Simulation summary

AlPSSe3 [P1], neutral S vacancy, 36-atom cell, from the pure elements
functional: GGA-PBEsol
E_f: 1.58 eV

CrWNb₂C₂ [P4mm, no. 99], neutral point defect V_W, 24-atom cell, μi = μi(pure element)
functional: r²SCAN
E_f: 3.09 eV

SrRhIrGe2 [I-4m2], neutral Ge-on-Rh antisite, 25-atom cell, from the pure elements
functional: r²SCAN
E_f: 2.84 eV

CdHg2SeTe2 [Cm], neutral Se vacancy, 36-atom cell, from the pure elements
functional: LDA
remark: doubtful: it includes the strain energy of another functional's geometry
E_f: 2.25 eV